First-principles data

| crystal | case | theory | remark | defect-induced shift in the Si 2p binding energy of the same atom [eV] |
|---|---|---|---|---|
| atomistic model 2 of SiO₂ on the (001) surface of silicon | Si atom (bonded to 1 O at 1.64 Å, 1 H at 1.65 Å and 2 Si at 2.33 to 2.35 Å; bonded to the added H; 2.8 Å into the Si from the interface) at an O vacancy with added H (charge +1; 1.3 Å into the Si from the interface) in a stack | HSE06 ΔSCF | atoms' shifts narrowly missed their lab check; one small model of the interface; the frozen core made Si's shifts 12% too large in test molecules | 1.15 |